Simulation summary

r²SCAN+rVV10 predicts that GeH4 adsorbed on GaN(0001), with OH on three in four of the top Ga atoms and H2O on the rest (coverage 0.95 per nm², intact) (remark: the slab has an unscreened polarization field; the surface is metastable, as it has a lower form) has a shortest non-bonded adsorbate Ge to surface O distance of 3.18 Å and a largest change in Ge-H bond length on adsorption of 0.005 Å.